Calculated properties

Task: estimate the r2SCAN+rVV10 result for a surface Pt atom (bonded to O and 9 Pt, and to C of the adsorbate; 0.9 Å below the adsorbate-free surface's top heavy atom) beside the adsorbed product of the step Ru(dmbd)(CO)3 → C9H9O3Ru* + H* (Ru(dmbd)(CO)3 dissociates at a C-H bond of one of the diene's methyls; dmbd = 2,3-dimethylbutadiene) on Pt(111), with a quarter layer of O in fcc hollows (2×2) (coverage 0.94 per nm²) (remark: the program warned about the relaxation's electronic state; the product may have lower forms).
Answer: r(Pt-O) 2.10 angstrom, d_min(Pt–Pt) 2.71 angstrom, maximum Pt–Pt bond length 3.04 angstrom and r(Pt_surf–C_ads) 2.04 angstrom